First-principles data

We ran HSE06 (relaxed in HSE06) on one N atom replacing one O atom in amorphous In-Ga-Zn oxide (In:Ga:Zn atomic ratio 1:1:4) (remark: a learned potential made the glass; not checked against measurements, and a related check on crystals missed) and found that its standard deviation over sites of the transition level (+1/-1) is 0.22 eV, its standard deviation over sites of the transition level (+1/0) is 0.43 eV, its standard deviation over sites of the transition level above valence band (+1/-1) is 0.20 eV and its standard deviation over sites of the transition level above valence band (+1/0) is 0.41 eV.